HSE03 gives Au2NaKRb4O2 in P4/mmm a calculated smallest direct gap of 1.240 eV.

SCAN gives NiTi7Si8 in Cm a density of states within about 0.4 eV of the Fermi level of 0.457 states/eV per atom.

DFT (LDA) gives epsilon-InSe ((0001) biaxial strain, ε = -3%) an energy relative to the unstrained cell of 13.92 meV/atom and a mean in-plane stress, positive in tension of -2.751 GPa.

r2SCAN+rVV10+SOC gives PbCdPF in P4/nmm a volume of 20 Å³/atom.

DFT-PBE gives Co11TiEr in Imm2 a volume of 12 Å³/atom.

PBE+D3(BJ) gives BiSbSe2Te in R3m an elastic constant C44 of 31.75 GPa.

DFT (LDA) gives Cd2SSe in P4/nmm (remark: doubtful) a density of states within about 0.2 eV of the Fermi level of 0.145 states/eV per atom.

DFT-r2SCAN predicts that NaK3Te2O8 in P-3m1 has an energy of formation of -1.5 eV/atom.

DFT-PBE predicts that Cu3Co in Pmmm ((001) biaxial strain, ε = +2%) has a net moment of 0.4 μB/atom.

DFT-PBEsol predicts that SnSiO4 in Cmmm (+0.8% uniaxial deformation along [100]) (remark: without LO-TO splitting) has a top optical phonon of 819 cm-1.

DFT-PBEsol gives Ti in Im-3m a lattice constant a of 3.204 Å, a density of 4.833 g/cm³ and a mean distance to the nearest neighbour of 2.775 Å. When it is measured, a = 3.32 Å (BCC, above 882 C) and the density is 4.35 g/cm³ (β, bcc, high-temperature phase).

DFT-PBE gives an atomically thin sheet of BiSbS3 (strained +3% along both in-plane axes) a mean distance to the nearest neighbour of 2.785 Å, a height between the outermost atoms of 6.367 Å, a shortest distance from Sb to its first shell of neighbours of 2.721 Å and a longest distance from Sb to its first shell of neighbours of 2.956 Å.